compound, space group, functional, density [g/cm³], mean distance to the nearest neighbour [Å], lattice constant a [Å], lattice constant b [Å], lattice constant c [Å], β of the conventional cell [°]
HfTaMoC3, C2/m, GGA-PBE, 12.01, 2.230, 5.502, 9.517, 5.510, 109.5
monoclinic Bi3Nb2Ta, Cm, GGA-PBE, 11.81, 2.888, 13.12, 3.844, 11.59, 107.1